DFT results

With r2SCAN+D3(BJ), we obtain for monoclinic HfSe3 (hafnium triselenide) (P21/m) an average volume per atom of 24 Å³ per atom.
Calculations on triclinic Sc5SeS5(010) (P-1) (5.5 Å film) with HSE06 hybrid DFT yield a work function φ of 3.3 eV.
Calculations on oP10-chromium tetraboride(001) (4.2 Å film) with r2SCAN meta-GGA yield a DOS within ~0.2 eV of EF of 0.216 states/eV per atom and a spin polarization near the Fermi level of -16.37 %.
Calculations on tetragonal WAlGe (I4mm) with r2SCAN meta-GGA yield an average volume per atom of 15 Å³ per atom.
Calculations on a F substitutional on B in AlB2-type magnesium diboride (1 in 48) with r2SCAN meta-GGA (remark: doubtful: a label or description may not fit the structure that was computed) yield an average distance from the dopant site to its 3 nearest neighbors of 2.025 Å.
With BEEF-vdW, we obtain for the (10-10) surface of La2Sc (R32) (3.6 Å film) a work function φ of 2.9 eV.
With PET-OMat-S (machine-learned potential), we obtain for triclinic In5SnSb3Te (P1) an average volume per atom of 37 Å³ per atom.
With r2SCAN+D3(BJ)-ATM+SOC, we obtain for orthorhombic BiAsSe(110) (Pnma) (7.0 Å film) a valence band maximum below the vacuum level of 4.8 eV.